Simulation summary

a SiGe(100) slab in No. 5 (7.9 Å film, hydrogen-capped) was studied in HSE, where its CBM depth below vacuum equals 3.03 eV. Within r²SCAN, the point defect $\mathrm{V_{Sc}}^{0}$ (site 2 of 2) in Sc$_2$Ru$_4$GaAl in No. 123 (32-atom cell) is found to have a near-Fermi-level density of states (DOS, window half-width ≈ 0.4 eV) of 0.703 states/eV per atom. a KICl$_2$(11$\bar{2}$0) slab in No. 194 (12.5 Å film) was studied in LDA, where its valence band maximum below the vacuum level equals 5.59 eV. Within GGA-PBEsol, the point defect $\mathrm{Se_{As}}$ in Ag$_3$AsO$_4$ in No. 218 (1 in 4) is found to have a near-Fermi-level density of states (DOS, window half-width ≈ 0.4 eV) of 0.052 states/eV per atom. Within GGA-PBEsol, GaB$_4$As$_4$Sb in No. 82 is found to have a hole conductivity effective mass (directional harmonic mean) of 0.266 m_e. a W$_5$Mo$_3$(110) slab in No. 123 (6.7 Å film) was studied in GGA-PBEsol, where its WF equals 4.84 eV. Within HSE, a scheelite-type RbO$_4$I(001) slab (9.7 Å film) (remark: doubtful: two programs disagree under PBEsol) is found to have a calculated smallest direct gap of 4.860 eV. a BaAu$_2$GaAl(100) slab in No. 119 (8.9 Å film) was studied in PET-OMAD-S (machine-learned potential), where its surface energy per unit area equals 0.81 J/m2.